Calculated properties

SCAN run on rutile (TiO2), bromine substituting for oxygen (Br_O), doped with 12.5% bromine finished: total magnetization of the cell = 0.991 Bohr magnetons, highest spin moment of any atom = 0.389 Bohr magnetons
AM05+U run on cesium uranium oxide Cs2U2O7 [C2/m], neutral oxygen-site vacancy (V_O) (4-fold site), 33-atom supercell finished: total magnetization of the cell = 2 Bohr magnetons, highest spin moment of any atom = 1.126 Bohr magnetons
r2SCAN+rVV10 run on hafnium sulfide HfS3 [P21/m], cobalt substituting for hafnium (Co_Hf), 1-in-8 replacement finished: total magnetization of the cell = 1 Bohr magnetons, highest spin moment of any atom = 1.577 Bohr magnetons
r2SCAN run on LuSeO3Cl [Pnma], N substituting for O (2-fold site), 1 in 12 finished: total magnetization of the cell = 1 Bohr magnetons, highest spin moment of any atom = 0.557 Bohr magnetons
LDA run on wurtzite-stannite ZnCu2SiS4, arsenic substituting for sulfur (As_S) (site 1 of 3), 1-in-16 replacement (remark: doubtful: the moment doesn't fit the electron count, so bands are partly filled on this k-mesh) finished: total magnetization of the cell = 0.764 Bohr magnetons, highest spin moment of any atom = 0.266 Bohr magnetons
vdW-DF-cx run on lithium iron tin oxide LiFeSn2O6 [C2/c], ruthenium substituting for iron (Ru_Fe), 1-in-4 replacement (remark: not the ground state) finished: total magnetization of the cell = 16 Bohr magnetons, highest spin moment of any atom = 4.005 Bohr magnetons
TASK run on calcium tin oxide CaSnO3 [R-3], scandium substituting for tin (Sc_Sn), 1-in-8 replacement finished: total magnetization of the cell = 1 Bohr magnetons, highest spin moment of any atom = 0.140 Bohr magnetons
LDA run on brownmillerite-type Al2Ca2O5, antimony substituting for calcium (Sb_Ca), 1-in-8 replacement finished: total magnetization of the cell = 1 Bohr magnetons, highest spin moment of any atom = 0.748 Bohr magnetons
MS0 run on CsRbMg2Bi2 [P4mm], neutral Bi vacancy (site 2 of 2), 48-atom cell (remark: doubtful) finished: total magnetization of the cell = 0.478 Bohr magnetons, highest spin moment of any atom = 0.009 Bohr magnetons
r2SCAN0 run on ordered GaTe0.5Se0.375S0.125 [P1], lead substituting for gallium (Pb_Ga) (site 3 of 8), 1-in-16 replacement (remark: doubtful: a missing or small moment may come from starting with too little spin, or none) finished: total magnetization of the cell = 0.000 Bohr magnetons, highest spin moment of any atom = 0.000 Bohr magnetons
HSE06 run on GaIn5P4Sb2 [P3m1], neutral indium-site vacancy (V_In) (site 3 of 5), 36-atom supercell (remark: doubtful) finished: total magnetization of the cell = 0.487 Bohr magnetons, highest spin moment of any atom = 0.034 Bohr magnetons
r2SCAN run on stannite ZnCu2GeSe4, rhenium substituting for germanium (Re_Ge), 1-in-4 replacement finished: total magnetization of the cell = 1.074 Bohr magnetons, highest spin moment of any atom = 0.580 Bohr magnetons
PBEsol run on B20 RuGe [P213], chromium substituting for ruthenium (Cr_Ru), 1-in-16 replacement finished: total magnetization of the cell = 2 Bohr magnetons, highest spin moment of any atom = 1.903 Bohr magnetons
r2SCAN+rVV10 run on NaBiHf2O6 [R3], neutral Na-on-Hf antisite (site 2 of 2), 40-atom cell finished: total magnetization of the cell = 1 Bohr magnetons, highest spin moment of any atom = 0.203 Bohr magnetons
r2SCAN+D3(BJ)-ATM run on wolframite-type MoMgO4, zirconium substituting for molybdenum (Zr_Mo), doped with 12.5% zirconium finished: total magnetization of the cell = 2 Bohr magnetons, highest spin moment of any atom = 0.437 Bohr magnetons
PBEsol run on MgCd2Zn2O5 [I-4m2], Cu substituting for Zn, 1 in 10 finished: total magnetization of the cell = 1.074 Bohr magnetons, highest spin moment of any atom = 0.587 Bohr magnetons